Computed values

According to PBEsol, rock-salt SrTe (Fm-3m, cubic) (under biaxial strain of -3.6% in the (111) plane, other dimensions fixed) has a total (electronic + ionic) dielectric constant of 10.8.